GGA-PBEsol run on Ga3Al5As6Sb2 (Cm) finished: theoretical HOMO-LUMO energy gap ΔEHL = 0.000 eV
HSE06 run on InBiTe2 (indium bismuth telluride) (R3m, No. 160), Cd_In center, 1/7 substitution finished: theoretical HOMO-LUMO energy gap ΔEHL = 0.000 eV
DSH run on Cd3Sn3WO12 (cadmium tin tungsten oxide) (R3, No. 146), V_Sn[0] center, 38-site supercell finished: theoretical HOMO-LUMO energy gap ΔEHL = 3.046 eV, net spin magnetisation per cell = 2 Bohr magnetons, largest local magnetic moment (spin contribution) = 0.874 Bohr magnetons
AM05 run on HfPtSi (Pnma) finished: theoretical HOMO-LUMO energy gap ΔEHL = 0.000 eV
DD-RSH-CAM run on Al2 B3 N6 Sc1 (Cm, No. 8), O_N center (site 3 of 6), 5.56% O-doped finished: theoretical HOMO-LUMO energy gap ΔEHL = 2.070 eV, net spin magnetisation per cell = 1 Bohr magnetons, largest local magnetic moment (spin contribution) = 0.117 Bohr magnetons
GW (G0W0 from HSE06) run on Ca2 Li4 Mg1 N6 Si2 (C2/m, No. 12), Bi_Si center, 1/4 substitution finished: theoretical HOMO-LUMO energy gap ΔEHL = 2.041 eV
HSE06+D3(BJ) run on In1 Si1 Te3 (P-31m, No. 162), Bi_Si center, 25% Bi-doped (remark: doubtful: a hybrid seldom loses a moment, so this one has probably kept a false state from its start) finished: theoretical HOMO-LUMO energy gap ΔEHL = 0.000 eV, net spin magnetisation per cell = 0.000 Bohr magnetons, largest local magnetic moment (spin contribution) = 0.000 Bohr magnetons
DD-RSH-CAM run on KLi6BiO6 (potassium lithium bismuth oxide) (R-3m, No. 166) finished: theoretical HOMO-LUMO energy gap ΔEHL = 4.583 eV
MS1 run on As2 Ga7 Sb5 (I-4m2, No. 119) finished: theoretical HOMO-LUMO energy gap ΔEHL = 0.100 eV
HSE06 run on Al2 As3 In4 P3 (P3m1, No. 156), Pb_Al center (site 1 of 2), 1/8 substitution finished: theoretical HOMO-LUMO energy gap ΔEHL = 0.000 eV
HSE06 run on HfSeTe (I-4m2), Sb substituting for Se, 1 in 8 finished: theoretical HOMO-LUMO energy gap ΔEHL = 0.000 eV
HSE06+D3(BJ) run on TiSn3S4Se4 (Pm), Sb substituting for Sn (site 3 of 3), 1 in 6 finished: theoretical HOMO-LUMO energy gap ΔEHL = 0.000 eV